Calculated properties

r2SCAN gives LaRh2Cu4 in I4/mmm a mean Bader basin volume (La) of 19.2 Å³, a mean Bader basin volume (Rh) of 17.4 Å³ and a mean Bader basin volume (Cu) of 13.1 Å³. r²SCAN+rVV10 predicts that Ba2Pd3Sb4Sn in No. 115 has a mean Bader basin volume (Ba) of 26.6 Å³, a mean Bader basin volume (Pd) of 22.8 Å³, a mean Bader basin volume (Sn) of 25.4 Å³ and a mean Bader basin volume (Sb) of 27.6 Å³. r2SCAN gives Nb4WMo3 in P4/mmm a mean Bader basin volume (Nb) of 14.9 Å³, a mean Bader basin volume (W) of 19.5 Å³ and a mean Bader basin volume (Mo) of 18.2 Å³. r2SCAN predicts that Co2PdGe2 in P4/mbm has a mean Bader basin volume (Co) of 11.1 Å³, a mean Bader basin volume (Pd) of 15.9 Å³ and a mean Bader basin volume (Ge) of 12.9 Å³. r2SCAN predicts that HfRhGe in P-62m has a mean Bader basin volume (Hf) of 13.6 Å³, a mean Bader basin volume (Rh) of 18.5 Å³ and a mean Bader basin volume (Ge) of 16.8 Å³. r2SCAN gives F5RbS in No. 62 a mean Bader basin volume (Rb) of 26.0 Å³, a mean Bader basin volume (S) of 10.2 Å³ and a mean Bader basin volume (F) of 15.1 Å³. r²SCAN+rVV10 predicts that N3O9Y in No. 14 has a mean Bader basin volume (Y) of 11.9 Å³, a mean Bader basin volume (N) of 5.7 Å³ and a mean Bader basin volume (O) of 14.3 Å³. r2SCAN predicts that Ce2Ir4LiSi3 in No. 115 has a mean Bader basin volume (Li) of 2.9 Å³, a mean Bader basin volume (Ce) of 18.8 Å³, a mean Bader basin volume (Ir) of 23.7 Å³ and a mean Bader basin volume (Si) of 11.5 Å³. r2SCAN gives AsBaPRh2 in No. 107 a mean Bader basin volume (Ba) of 26.1 Å³, a mean Bader basin volume (Rh) of 17.5 Å³, a mean Bader basin volume (As) of 22.5 Å³ and a mean Bader basin volume (P) of 19.4 Å³. r²SCAN+U+rVV10 gives CeCl8CuRb2 in No. 2 a mean Bader basin volume (Rb) of 27.4 Å³, a mean Bader basin volume (Ce) of 17.7 Å³, a mean Bader basin volume (Cu) of 11.8 Å³ and a mean Bader basin volume (Cl) of 32.8 Å³. r2SCAN gives As2Ca2Rh5Zn in No. 127 a mean Bader basin volume (Ca) of 12.0 Å³, a mean Bader basin volume (Rh) of 19.3 Å³, a mean Bader basin volume (Zn) of 14.1 Å³ and a mean Bader basin volume (As) of 15.0 Å³. r²SCAN+U predicts that GeLa2NiO6 in No. 14 has a mean Bader basin volume (La) of 17.2 Å³, a mean Bader basin volume (Ni) of 8.3 Å³, a mean Bader basin volume (Ge) of 5.9 Å³ and a mean Bader basin volume (O) of 11.5 Å³. r2SCAN predicts that B6Hf2Y in No. 191 has a mean Bader basin volume (Y) of 12.0 Å³, a mean Bader basin volume (Hf) of 12.2 Å³ and a mean Bader basin volume (B) of 9.8 Å³. r2SCAN predicts that CaPt2Si4 in Pnma has a mean Bader basin volume (Ca) of 11.9 Å³, a mean Bader basin volume (Pt) of 22.8 Å³ and a mean Bader basin volume (Si) of 13.8 Å³. r2SCAN predicts that Ti4NiBi2 in I4/mcm has a mean Bader basin volume (Ti) of 12.6 Å³, a mean Bader basin volume (Ni) of 17.4 Å³ and a mean Bader basin volume (Bi) of 34.1 Å³. r2SCAN gives C3LaScW2 in No. 8 a mean Bader basin volume (La) of 19.8 Å³, a mean Bader basin volume (Sc) of 11.0 Å³, a mean Bader basin volume (W) of 16.7 Å³ and a mean Bader basin volume (C) of 13.5 Å³. r2SCAN predicts that Sc3Se2Sn in No. 71 has a mean Bader basin volume (Sc) of 11.9 Å³, a mean Bader basin volume (Sn) of 36.1 Å³ and a mean Bader basin volume (Se) of 30.5 Å³. r²SCAN+rVV10 gives Cl6H2Pu in No. 15 a mean Bader basin volume (Pu) of 18.2 Å³, a mean Bader basin volume (H) of 4.7 Å³ and a mean Bader basin volume (Cl) of 32.6 Å³. r2SCAN gives AgAs4Cu3Sr2 in No. 115 a mean Bader basin volume (Sr) of 18.2 Å³, a mean Bader basin volume (Cu) of 14.7 Å³, a mean Bader basin volume (Ag) of 19.4 Å³ and a mean Bader basin volume (As) of 23.7 Å³. r2SCAN gives BiHf3Pd12 in No. 123 a mean Bader basin volume (Hf) of 12.4 Å³, a mean Bader basin volume (Pd) of 16.8 Å³ and a mean Bader basin volume (Bi) of 19.4 Å³. r²SCAN+rVV10 gives Rb2S4SrZn2 in No. 12 a mean Bader basin volume (Rb) of 28.2 Å³, a mean Bader basin volume (Sr) of 18.1 Å³, a mean Bader basin volume (Zn) of 13.4 Å³ and a mean Bader basin volume (S) of 32.7 Å³. r2SCAN gives NdBO3 in P-1 a mean Bader basin volume (Nd) of 16.0 Å³, a mean Bader basin volume (B) of 1.6 Å³ and a mean Bader basin volume (O) of 14.5 Å³. r2SCAN predicts that Au2IrLa6Ru in No. 14 has a mean Bader basin volume (La) of 27.0 Å³, a mean Bader basin volume (Ru) of 31.4 Å³, a mean Bader basin volume (Ir) of 33.9 Å³ and a mean Bader basin volume (Au) of 39.0 Å³. r2SCAN predicts that B2Co2Ta in No. 36 has a mean Bader basin volume (Ta) of 11.7 Å³, a mean Bader basin volume (Co) of 10.0 Å³ and a mean Bader basin volume (B) of 8.0 Å³.